Calculated properties

According to r2SCAN meta-GGA, a random alloy of Ga0.636Al0.364As [F-43m] has a cell volume per atom of 22.8 A^3/atom. According to r2SCAN meta-GGA, a substitutionally disordered alloy of NbFe0.75Rh0.25P [Pnma, orthorhombic] has a cell volume per atom of 13.0 A^3/atom.